LDA gives AgCdSb3 [I4mm] a volume per atom of 23.7 Å3/atom.